LiCuGa2Se2S2 (C2) / PET-OMat-S (machine-learned potential) / incompressibility 54 GPa
ZrMoS4 (Pm) / rVV10 / lowest optical-branch frequency at the BZ center (negative for an imaginary mode) 107.1 1/cm
TiMnRu2 (P4/mmm) / r²SCAN / density of states N(E) averaged over approximately EF ± 0.2 eV 0.461 states/eV per atom / ⟨vF⟩ 4.547 10⁵ m/s / near-EF spin polarization 56.93 % / maximum site-projected spin moment 3.557 Bohr magnetons
HfV2Pd2 (Cmcm) / MACE-MPA-0 (machine-learned potential) / isotropic aggregate VS 1.918 km s⁻¹ / Debye temperature (elastic) 257.2 K
Cd3ZnSeTe3 (R3m), -2.25% biaxial strain in the (10-10) plane / HSE / lowest optical-branch frequency at the BZ center (negative for an imaginary mode) 23.66 1/cm
RbNaMgSe2 (I-4m2) / r²SCAN / hole conductivity effective mass (directional harmonic mean) 1.224 m_0
ZrSnS2Te2 (P3m1), uniaxial strain ∥ [11-20]: -1.5% / HSE06+D3(BJ) / density of states N(E) averaged over approximately EF ± 0.2 eV 0.107 states/eV per atom / strain energy per atom 1.414 meV per atom / applied uniaxial stress (σ > 0 for tension) -1.262 GPa
HfRh2Cu (Fm-3m) / HISS+SOC / density of states N(E) averaged over approximately EF ± 0.2 eV 0.366 states/eV per atom / ⟨vF⟩ 7.040 10⁵ m/s